Computed values

a Si dangling bond (two O neighbors and one Si neighbor) near the interface between SiO₂ and Si₀.₇₅Ge₀.₂₅(110) pseudomorphically strained to Si (1.4 Å into the amorphous SiO2 from interface 1, total charge 0, reaction: Si-H + HCl → Si-Cl + H2) was studied in HSE06 (remark: one path at one site in one model; not checked against measurements), where its E_IS − [E(neutral passivated site) + E(HCl, gas)] equals 0.54 eV, its transition state (TS) energy with the non-interacting neutral passivated defect and HCl gas molecule as the reference equals 1.87 eV and its reaction energy ΔE_r with non-interacting reactants and non-interacting products equals -0.22 eV.